First-principles data

r2SCAN+rVV10 predicts that Ba2TiSe3S in Immm has a B/G ratio of 2.02, a longitudinal elastic wave velocity (vl) of 4.31 km s⁻¹, a S-wave velocity VS of 2.36 km s⁻¹, a mean sound velocity vm of 2.63 km s⁻¹, a θ_Debye of 259 K and a minimum lattice thermal conductivity κ_min of 0.55 W/m-K. r²SCAN predicts that Co5FeS8 in F-43m has a B/G ratio of 1.96, a longitudinal elastic wave velocity (vl) of 6.15 km s⁻¹, a S-wave velocity VS of 3.39 km s⁻¹, a mean sound velocity vm of 3.78 km s⁻¹, a θ_Debye of 453 K and a minimum lattice thermal conductivity κ_min of 1.2 W/m-K.